Simulation summary

Task: estimate the DFT (PBEsol) result for a 2D sheet of ordered NiSe0.5Te0.5 (remark: doubtful).
Answer: electron work function 5.03 eV

Task: estimate the DFT (PBE) result for a 2D sheet of Se2V (uniaxial strain εxx = +0.5%, x ∥ shortest lattice vector) (remark: not the ground state).
Answer: electron work function 5.01 eV

Task: estimate the DFT (PBE) result for a 2D sheet of S2Se2SnTi (under an in-plane biaxial strain of +1%).
Answer: electron work function 5.84 eV

Q: What does DFT-LDA give for a 2D sheet of ReS4W (uniaxial strain of -2% in the sheet plane, transverse to the shortest primitive vector)?
A: The electron work function is 4.51 eV.

Q: What does DFT-LDA give for a sheet of Nb2CS2 (+1% uniaxial strain along a shortest lattice vector)?
A: The electron work function is 5.75 eV.

Q: What does DFT (PBE) give for a 2D sheet of Cl4CuFe?
A: The electron work function is 6.33 eV.

Q: What does DFT (PBE) give for a 2D sheet of PtSe4W?
A: The electron work function is 4.87 eV.

Task: estimate the DFT (PBEsol) result for a sheet of SbNbTe4 (+1% uniaxial strain in its plane, at right angles to a shortest lattice vector) (remark: doubtful).
Answer: electron work function 4.40 eV